Simulation summary

When Hf4 S8 Sr1 in C2/m is calculated with r2SCAN+rVV10, the E_f is -1.91 eV atom⁻¹.